DFT (PBEsol) gives Zr₂Ni₃Ir (R3̄m) (remark: doubtful: the cell and its end members may not have kept one structure) a mixing enthalpy with respect to Fd3̄m ZrNi₂ and Fd3̄m ZrIr₂ of -75.26 meV per atom.